Compound & Symmetry & Functional & Remark & ΔH$_{mix}$ relative to NaH (Fm$\bar{3}$m) and LiH (Fm$\bar{3}$m) [meV atom⁻¹] \\
\hline
Na$_3$LiH$_4$ & Pm$\bar{3}$m & DFT-LDA & doubtful: it includes the strain energy of another functional's geometry & 43.21 \\